Q: What does r²SCAN give for the BHf₅Sn₃(213̄0) surface in P6₃/mcm?
A: The specific surface energy is 1.57 J/m².

Q: What does r²SCAN give for the AlLiSe₂(110) surface in Pna2₁?
A: The specific surface energy is 0.53 J/m².

Task: estimate the r²SCAN result for the Re₃Ta₅(211) surface in Im3̄m.
Answer: specific surface energy 3.50 J/m²

Task: estimate the r²SCAN result for the Se₅Tb₄(130) surface in I4/m.
Answer: specific surface energy 0.58 J/m²